DFT results

LAK on r²SCAN geometries run on cubic In₂O₃ (space group Ia-3) in which Si replaces 1.56% of the In atoms (4.8×10²⁰ cm⁻³), periodic array of neutral dopants, site beside 6 O, at the undoped r2SCAN lattice, site symmetry -3, no spin-orbit coupling (remark: not checked against measurements; another form is close in energy, and other methods may prefer it) finished: doped-to-undoped band velocity ratio at the Fermi surface, corrected for supercell band folding = 1, Bloch character of the unfolded band at the Fermi energy = 98 %, Si band character at EF = 0.5 %, host band weight on the substitution site before doping (at the Fermi surface) = 1.0 %